## trigonal SrZrTeO6 (P312), (0001) surface plane
r2SCAN+rVV10 results
γ_surf: 0.91 J/m^2

## trigonal PbBiTcO7 (P-3)
HSE results
calculated band gap: 3.08 eV